crystal  space group  case  theory  remark  substitutional energy [eV]
Mg3Cd3Se4Te2  P3m1  As substituting for Te (next to 4 Cd), 1 in 8  PBEsol  -  1.2
VPd4Cu3  Pmma  Cr substituting for V, 1 in 4  SevenNet-l3i5 (machine-learned potential)  -  0.4
CsTe  Pbam  Se substituting for Te, 1 in 16  PBEsol  -  -0.1
monoclinic V<sub>2</sub>IrCoGe<sub>2</sub>  #6  vanadium-site niobium (Nb<sub>V</sub>) (site 2 of 8), substituted fraction x = 1/16  optB88-vdW  doubtful: it includes the strain energy of another functional's geometry  -0.2
trigonal InGa<sub>2</sub>Sb<sub>3</sub>  #156  antimony-site silicon (SiSb) (site 3 of 6), substituted fraction x = 1/18  PET-OMat-S+D3(BJ) (machine-learned potential)  -  0.6
orthorhombic Sr<sub>2</sub>Rh<sub>4</sub>Sn<sub>3</sub>Sb  #21  tin-site lead (PbSn) (5-fold site), substituted fraction x = 1/9  HSE06  -  0.8
stannite Ag<sub>2</sub>ZnSnS<sub>4</sub>  -  sulfur-site iodine (IS), substituted fraction x = 1/16  HSE06  doubtful: it includes the strain energy of another functional's geometry  1.2
trigonal RbGaBiH  #156  bismuth-site tin (SnBi), substituted fraction x = 1/9  LDA  doubtful: it includes the strain energy of another functional's geometry  0.7
rhombohedral Tl<sub>2</sub>InBiBr<sub>6</sub>  #146  bromine-site tellurium (TeBr) (site 2 of 2), substituted fraction x = 1/18  LDA  doubtful: it includes the strain energy of another functional's geometry  1.9
Ba5V5O14  P-3m1  Ti substituting for V (site 2 of 3), 1 in 5  r²SCAN  doubtful: the run may have ended in a false, metastable or unconverged electronic or spin state  -1.3
CdHg3Se4  I-42m  Bi substituting for Se, 1 in 16  PET-OMat-S (machine-learned potential)  -  1.5
Ga5As4Sb  I-4  Pb substituting for Ga (next to 4 As), 1 in 20  PBEsol  doubtful  1.4
BaScB2O6  R-3  Si substituting for B, 1 in 8  HSE06  -  -2.1
trigonal ordered Mg<sub>0.25</sub>Cd<sub>0.25</sub>Zn<sub>0.5</sub>S  #156  cadmium-site indium (InCd), substituted fraction x = 1/4  AM05  doubtful: it includes the strain energy of another functional's geometry  1.2
triclinic Ge<sub>2</sub>SbTe<sub>4</sub>  #2  tellurium-site iodine (ITe) (5-fold site), substituted fraction x = 1/20  PBEsol  -  -0.6
monoclinic La<sub>2</sub>Ag<sub>2</sub>Al<sub>3</sub>  #12  aluminum-site gallium (GaAl) (5-fold site), substituted fraction x = 1/12  r²SCAN  -  -0.2